Simulation summary

CHGNet 0.3.0 (machine-learned potential) predicts that a sheet of WTe2 has an average in-plane Young's modulus Y_2D of 32.96 N/m.
GFN1-xTB (tight binding) gives an atomically thin sheet of ordered W0.5Mo0.5Se2 an average in-plane Young's modulus Y_2D of 90.09 N/m.
PET-OMat-S (machine-learned potential) gives an atomically thin sheet of WSSe an average in-plane Young's modulus Y_2D of 116.9 N/m.
PBE gives a sheet of BAs an average in-plane Young's modulus Y_2D of 115.9 N/m.